1. Co2AlIn (P-3m1): MACE-MPA-0 (machine-learned potential) average volume per atom 13 Å3/atom